Simulation summary

Crystal & Symmetry & Method & Elastic constant C13 [GPa] & Elastic constant C33 [GPa] & Elastic constant C44 [GPa] & Poisson's ratio (Hill average) & Longitudinal speed of sound in a polycrystal [km/s] & Transverse speed of sound in a polycrystal [km/s] \\
\hline
HfNbC2 & P4/mmm & r2SCAN meta-GGA & 113.9 & 624.6 & 191.2 & 0.198 & 7.338 & 4.503 \\